DFT results

Compound & Case & Method & Remark & log10(k/s⁻¹) from the adsorbed state at 250 °C \\
\hline
methylated amorphous SiO$_{2}$ with 2.8 × 10¹⁴ Si-CH$_{3}$/cm² and 1.4 × 10¹⁴ OH/cm² (SiOCH model) & reaction O-H* + Ru(cymene)(chd) → O-Ru(chd)(cymene·H)* (Ru(cymene)(chd) = (1,3-cyclohexadiene)(p-cymene)ruthenium) at a full inhibitor layer of acetic acid (bound by AcOH + OH* → C2H3O2* + H2O; 0.7 per nm²), 1.45 nm² cell, gas at 10 Pa & transition-state theory on ωB97M-V//r2SCAN+rVV10 & not checked against measurements; an unconfirmed saddle; one patch of a glass that a learned potential made; the slab may have a lower form; with estimated vibrations & -12.9 \\